Calculated properties

According to DFT-r2SCAN, CsCl-type CoSi has a mean energy for a set of vacant lattice sites of -0.61 eV.
At the DFT-r2SCAN level, cubic PuAl$_3$ shows a mean energy for a set of vacant lattice sites of 1.57 eV.
According to DFT-r2SCAN, Mn$_2$RuSi (F$\bar{4}$3m) has a mean energy for a set of vacant lattice sites of 0.45 eV.
According to DFT-r2SCAN, FeCoNi3 (Cmcm) has a mean energy for a set of vacant lattice sites of 1.74 eV.